a-InGaO (In:Ga = 1:1), O atom (neighbours Ga at 1.86 Å (which has 4 O), In at 2.12 Å (5 O), In at 2.14 Å (5 O); 2.19 Å from the defect) at an O vacancy (charge +2; the missing O was bonded to 1 In and 2 Ga; nearest metals Ga at 1.8 Å, Ga at 2.3 Å, In at 2.5 Å, In at 3.1 Å and In at 3.4 Å) by r2SCAN with a full core hole (remark: such values missed their lab check; a learned potential made the glass) -> E_onset(with defect) − E_onset(without defect) for the same atom's O K-edge absorption 0.55 eV, centre-of-gravity shift of the O K-edge absorption spectrum with respect to the same atom in the defect-free cell 0.04 eV
amorphous In-Zn oxide (In:Zn = 1:5), O atom (neighbours Zn at 1.95 Å (which has 4 O), Zn at 2.04 Å (5 O), Zn at 2.05 Å (4 O), Zn at 2.11 Å (4 O); 1.92 Å from the defect) at an O vacancy (charge +2; the missing O was bonded to 4 Zn; nearest metals Zn at 1.9 Å, Zn at 2.0 Å, Zn at 2.1 Å, Zn at 2.5 Å and Zn at 2.9 Å) by LAK with a full core hole on r2SCAN geometries (remark: such values missed their lab check; a learned potential made the glass) -> E_onset(with defect) − E_onset(without defect) for the same atom's O K-edge absorption 0.17 eV, centre-of-gravity shift of the O K-edge absorption spectrum with respect to the same atom in the defect-free cell -0.26 eV
a-GaZnO (Ga:Zn = 5:1), O atom (of a hydroxyl; neighbours Ga at 1.89 Å (which has 4 O), Ga at 1.94 Å (4 O); H at 0.968 Å; 0.97 Å from the defect) at interstitial H (charge +1; as a hydroxyl; nearest metals Ga at 2.5 Å, Ga at 2.6 Å, Ga at 3.1 Å, Ga at 3.4 Å and Ga at 3.5 Å) by r2SCAN with half a core hole (remark: such values missed their lab check; a learned potential made the glass) -> E_onset(with defect) − E_onset(without defect) for the same atom's O K-edge absorption 3.08 eV, centre-of-gravity shift of the O K-edge absorption spectrum with respect to the same atom in the defect-free cell 1.67 eV
a-InGaO (In:Ga = 2:1), O atom (neighbours In at 2.05 Å (which has 6 O), In at 2.12 Å (6 O), In at 2.17 Å (6 O), In at 2.65 Å (5 O); 2.75 Å from the defect) at an O vacancy (charge 0; the missing O was bonded to 2 In and 1 Ga; nearest metals In at 1.6 Å, Ga at 1.7 Å, In at 2.6 Å, In at 3.3 Å and In at 3.6 Å) by r2SCAN with a full core hole (remark: such values missed their lab check; a learned potential made the glass) -> E_onset(with defect) − E_onset(without defect) for the same atom's O K-edge absorption -0.39 eV, centre-of-gravity shift of the O K-edge absorption spectrum with respect to the same atom in the defect-free cell -0.01 eV